1. Zr₂Ti₂GeSi (space group P4mm), Al incorporated on the Si sublattice, substitution level 1/4: DFT (r2SCAN) mean density of states in a window of roughly ±0.4 eV centred on E_F 0.830 states/eV per atom
2. Mg₈YAg₄ (space group C2/m), Zn incorporated on the Mg sublattice (12-fold site), substitution level 1/16: rev-vdW-DF2 mean density of states in a window of roughly ±0.4 eV centred on E_F 0.473 states/eV per atom
3. BaZrP₂ (space group R-3m): r2SCAN+SOC (remark: doubtful: the average over energy may be far from the value at the Fermi level itself, and can even change the other way) mean density of states in a window of roughly ±0.4 eV centred on E_F 0.164 states/eV per atom
4. Ti₃Sn (space group Pm-3m), Si incorporated on the Ti sublattice, substitution level 1/24: DFT (LDA) mean density of states in a window of roughly ±0.4 eV centred on E_F 1.398 states/eV per atom